DFT results

disilicon dinitride oxide, Si knock-on, sinoite-type, a > b > c, 3 N + 1 O coordinated site, 200 atoms, T = 0 K, PKA direction [-1 -0.34 0.94], 36° off the closest bond, passing 0.9 Å from the N atom 3.8 Å ahead, one run with a 32.6 eV recoil
functional: r2SCAN molecular dynamics
distance of the struck atom from its site (at 37.44 fs): 3.32 Å
distance of the struck atom from its site (at 56.47 fs): 4.07 Å
distance of the struck atom from its site (at 81.71 fs): 4.50 Å
distance of the struck atom from its site (at 124.68 fs): 5.10 Å
distance of the struck atom from its site (at 185.62 fs): 5.71 Å
distance of the struck atom from its site (at 276.77 fs): 5.35 Å

WS2, recoiling S atom, 2H polytype, bonded to 3 W, 150-atom cell at 0 K, at r2SCAN+rVV10's lattice, kicked about 3° off [10-10], 65° from pointing at a bonded neighbour, on a line that passes 1.4 Å from the W atom 3.7 Å ahead, one trajectory after a recoil of 24.8 eV
functional: r2SCAN molecular dynamics
remark: may be off, as a trajectory didn't conserve energy well
distance of the struck atom from its site (at 442.53 fs): 5.59 Å
distance of the struck atom from its site (at 664.55 fs): 5.75 Å
distance of the struck atom from its site (at 994.27 fs): 5.91 Å

silica, O knock-on, α-quartz type, 2-fold Si coordination, 180 atoms per supercell, 0 K, a single 51.4 eV knock-on event about 3° off the compression direction of one of the atom's bonds, at 3° to the vector to a bonded atom and 71° to the c axis, aimed 0.1 Å wide of the Si atom 1.6 Å downrange
functional: r2SCAN molecular dynamics
remark: the pseudopotentials are a few % off in the closest collision
distance of the struck atom from its site (at 313.14 fs): 3.80 Å
distance of the struck atom from its site (at 470.82 fs): 3.72 Å
distance of the struck atom from its site (at 702.04 fs): 3.84 Å

aluminum arsenide in F-43m, No. 216, Al knock-on, E_recoil = 9.95 eV, single run, T = 0 K, N = 144 atoms, CN = 4 (As), PKA direction [0.34 0.92 -1], 49° off the PKA→As bond vector, impact parameter b = 1.0 Å to Al 3.9 Å ahead
functional: r2SCAN molecular dynamics
distance of the struck atom from its site (at 3.99 fs): 0.33 Å
distance of the struck atom from its site (at 5.35 fs): 0.45 Å
distance of the struck atom from its site (at 8.16 fs): 0.67 Å
distance of the struck atom from its site (at 11.12 fs): 0.89 Å
distance of the struck atom from its site (at 15.85 fs): 1.22 Å
distance of the struck atom from its site (at 24.27 fs): 1.75 Å

gallium antimonide in F-43m, No. 216, Sb knock-on, PKA bonded to 4 Ga, 144-atom supercell, T = 0 K, recoil about 3° off [111] and 68° from the direction to a bonded neighbor, impact parameter 2.3 Å with the Ga atom 4.5 Å ahead, single trajectory at a PKA energy of 11.9 eV
functional: r2SCAN molecular dynamics
distance of the struck atom from its site (at 865.92 fs): 5.20 Å